- tetragonal Al5CuPtNi in P4mm: PET-OMat-S (machine-learned potential) lowest optical phonon at the zone centre (negative if imaginary) 55.85 cm⁻¹